First-principles data

Compound, System, Theory, Remark, He Bader charge [e], Largest atomic displacement u_max (glass atoms only) [Å], ΔE_strain of the amorphous host [eV]
Si22C22O33H66 model of organosilicate glass (SiCOH) with a methyl-to-silicon ratio of 1, "one He atom, solute at rest in its lowest-energy site in one amorphous cell, centred 2.73 Å from the nearest atom of the solute-free host, minimum solute–host separation r(He–H) = 2.74 Å", r2SCAN+rVV10, the glass is a bond-switching model, -0.01, 0.03, 0.00
amorphous SiO2 of low density, "one He atom, at one cell's bottleneck, centred 3.31 Å from the nearest atom of the undisturbed glass, closest contact He to O 3.30 Å, at the transition state", r2SCAN+rVV10, "the glass is a bond-switching model; the top is approximate, as no saddle converged", 0.00, 0.01, 0.00
a-BN (sp²), "one He atom, at the transition state in the bottleneck of one simulation cell, within a ring of 6 B and 6 N, centered 1.81 Å from the nearest atom of the unperturbed glass, shortest contact He···N 2.02 Å", r2SCAN+rVV10, the glass is a bond-switching model, -0.05, 0.22, 0.31
Si36F8O68 model of FSG (SiOF) containing 7 atom % F, "one He atom, at the transition state in the bottleneck of one simulation cell, within a ring of 11 Si and 11 O, centered 2.21 Å from the nearest atom of the unperturbed glass, shortest contact He···O 2.42 Å", r2SCAN+rVV10, the glass is a bond-switching model, -0.01, 0.23, 0.04